DFT results

We ran PET-OMat-S (machine-learned potential) on ZrTiN2 (C2/m) (C2/m order) and found that its formation enthalpy is -1.75 eV per atom.
When ordered Mg0.2Cd0.2Zn0.6S (No. 160) is calculated with MACE-MPA-0+D3(BJ) (machine-learned potential), the formation enthalpy is -0.94 eV per atom.
We ran vdW-DF-C09 on ordered PdNi3Ge0.5Si1.5 (No. 6) (remark: doubtful: it includes the strain energy of another functional's geometry) and found that its formation enthalpy is -0.49 eV per atom.
When wurtzite GaAs (P63mc) is calculated with DFT (PBEsol), the formation enthalpy is -0.30 eV per atom. In the lab, GaAs (zincblende, F-43m) shows a formation enthalpy of -74 kJ/mol.
When ordered WSe0.5Te1.5 (No. 156) is calculated with DFT (PBE) (remark: doubtful: it includes the strain energy of another functional's geometry), the formation enthalpy is -0.10 eV per atom.
We ran MACE-MPA-0 (machine-learned potential) on As4 La1 Mg4 Rb1 (No. 10) and found that its formation enthalpy is -0.80 eV per atom.
When ScInN2 (R-3m) is calculated with PET-MAD-S 1.6 (machine-learned potential), the formation enthalpy is -1.08 eV per atom.
We ran DFT (PBEsol) on ordered CaZr0.5Ti0.5O3 (No. 38) and found that its formation enthalpy is -3.21 eV per atom.